First-principles data

A Zn atom (neighbours O at 1.93, 1.98, 2.01, 2.22 and 2.37 Å; nearest metal Zn at 3.03 Å; 3.54 Å from the defect) at interstitial H (charge 0; as H on metal; nearest metals Zn at 1.6 Å, Zn at 1.8 Å, Zn at 2.4 Å, Zn at 3.2 Å and Zn at 3.3 Å) in amorphous mixed oxide of indium, gallium and zinc in the atomic proportions 5:1:6 was studied in LAK on r2SCAN geometries (remark: a learned potential made the glass; the structure isn't a minimum in HSE06; the isotropic part lacks core polarization; this form is never the stable one in HSE06), where its isotropic HFCC of ⁶⁷Zn equals -10.7 MHz, its ⁶⁷Zn hyperfine coupling A_xx (smallest-magnitude principal value) equals -8.4 MHz, its ⁶⁷Zn HFC tensor principal value of intermediate magnitude equals -10.8 MHz and its largest-magnitude principal component of the zinc-67 hyperfine interaction equals -12.9 MHz.
The reaction Ru(tmm)(CO)3 → Ru(tmm)(CO)2* + CO (Ru(tmm)(CO)3 = tricarbonyl(trimethylenemethane)ruthenium) at a full inhibitor layer of (dimethylamino)trimethylsilane (bound by SiMe3(NMe2) + H* → SiC3H9* + C2H7N; 2.5 per nm²), less one molecule per cell, on amorphous HfO2 surface with an OH density of 6.7 nm⁻² (lateral cell area 1.19 nm², under 10 Pa of gas) was studied in transition-state theory on r2SCAN+rVV10 (remark: not checked against measurements; an unconfirmed saddle; one patch of a glass that a learned potential made; the top may be a constrained point on the way into the layer; with estimated vibrations), where its Arrhenius activation energy of the reaction from the adsorbed state at 250 °C equals 1.84 eV, its log10 of the frequency factor for reaction of the adsorbed molecule in s⁻¹ at 250 °C equals 13.2, its log10[k(250 °C)/s⁻¹] for the adsorbed precursor state reacting equals -4.5, its log10 of the backward rate constant (s⁻¹) at 250 °C equals 7.3 and its decadic logarithm of the reaction probability per incident molecule at 250 °C equals -15.7.
Within r2SCAN, an extra K atom in amorphous sp²-bonded BN (charge +1, Fermi level at mid-gap, mean over cells' lowest sites) (remark: not checked against measurements; the glass is a bond-switching model; the guest binds to a flaw of the glass in some cells; the glass settled further in some cells) is found to have an incorporation energy with respect to bulk K of -2.01 eV and a formation energy with μ_K set to the energy of an isolated K atom of -2.86 eV.
Within harmonic transition-state theory on optB88-vdW//rev-vdW-DF2, the reaction Rh(CH2CHCH2)3* → Rh(CH2CHCH2)2* + CH2CHCH2* on Rh(111) precovered with 3.8 NH per nm² (1.57 nm² cell) (remark: the same calculation in rev-vdW-DF2 missed its lab check on clean surfaces' barriers; any barrier to entering the layer is left out; only an estimate, as no saddle converged; may be too fast, as any rise to the separated fragments isn't counted) is found to have a log10 of the probability of reaction per impinging gas molecule at 300 °C, provided the layer does not block it of 0.0.
Within PBEsol ΔSCF on r2SCAN geometries, a C_i center in m-ZrO2 (charge +2, atom: Zr with 7 O at 2.03 to 2.28 Å and 1 C at 2.64 Å, 2.6 Å from the defect) (remark: such values missed their lab check, which had only other elements) is found to have a Zr 3d core-electron binding energy shift (ΔCEBE) relative to the pristine lattice of 0.61 eV.
the gas-phase reaction La(NEt2)3 → LaH(NEt2)2 + EtN=CHMe was studied in PBE0-D3(BJ), where its absolute wavenumber of the transition state's imaginary normal mode equals 149 cm-1, its d(C-H) of the breaking bond in the transition state equals 2.507 angstrom, its d(La-N) of the breaking bond in the transition state equals 2.590 angstrom and its La-H distance of the forming bond at the TS equals 2.207 angstrom.
A surface Al atom (bonded to 6 Ru and 3 Al, and to Cl of the adsorbate; level with the adsorbate-free surface's top heavy atom) beside reacted HfCl4 (split into Cl3Hf (on Al and Ru) and Cl (on Al and Ru)) on clean RuAl(110) surface (areal coverage of 1.00 per square nanometer) was studied in r2SCAN ΔSCF on r2SCAN+rVV10 geometries (remark: its lab check passed, but had no case like this; other products may be lower), where its ΔE_B(Al 2p3/2) relative to the substrate line equals 0.80 eV, its initial-state component of the Al 2p3/2 binding energy shift with respect to the substrate line equals 0.88 eV and its screening component of the substrate-referenced aluminum 2p3/2 binding-energy shift equals -0.08 eV.
A Ru_i center in 3C-SiC (space group F-43m, no. 216) (at the global minimum of its migration energy profile) was studied in HSE06 (remark: a rival form or path lies close; not checked against measurements), where its isotropic elastic dipole in charge state +2 with the Fermi level at the VBM (positive for lattice expansion) equals 17.8 eV.